Calculated properties

PBEsol+SOC run on V2MgF6 (C2/m, no. 12) (remark: not the ground state) finished: maximum local spin moment = 2.664 Bohr magnetons, magnitude of the largest atomic orbital magnetic moment = 0.038 Bohr magnetons
LAK run on RhCsTe2 (R-3m, no. 166) finished: ΔH_f = -0.70 eV/atom